Task: estimate the r²SCAN result for GaZn15 (P-6m2, #187).
Answer: mean Bader basin volume (Zn) 14.6 Å³ and mean Bader basin volume (Ga) 16.5 Å³

Q: What does r2SCAN shifted to the HSE06 gap with spin–orbit coupling give for SrHfTe3 (C2/m)?
A: The theoretical onset above band gap is 0.62 eV, the onset of direct absorption at 10 per μm is 1.93 eV, the direct absorption at 589 nm is 21 per μm and the efficiency of an ideal solar cell 0.5 μm thick by direct absorption is 16.3 %.

Q: What does r2SCAN+U+rVV10 give for Cl8Mn3Sn (R-3m, #166)?
A: The electron density of states mass is 7.4 m_e, the effective density of conduction states at 300 K is 5e+20 per cm³, the distance to the next conduction band of its spin is 0.00 eV, the hole mass is 2.8 m_e, the hole density of states mass is 7.9 m_e and the effective density of valence states at 300 K is 5.6e+20 per cm³.

Q: What does r²SCAN give for Al2Cu5GaZn (Cmc21, #36)?
A: The quadrupole coupling size (Ga) is 32.5 MHz and the highest NQR line (Ga) is 16.3 MHz.

Task: estimate the r²SCAN result for NaAm2S3 (Immm).
Answer: theoretical whole band gap of the insulating spin 3.27 eV

Q: What does r²SCAN give for GeRu2Sb (Pmc21, #26)?
A: The bulk modulus is 163 GPa.

Task: estimate the r²SCAN result for Nb2Ta3V (C2/m, #12).
Answer: mean Bader charge (Ta) -0.09 e, mean Bader charge (Nb) 0.02 e and mean Bader charge (V) 0.23 e

Q: What does HSE06 give for La3NSe3 (P21/c)?
A: The theoretical band gap is 2.1 eV.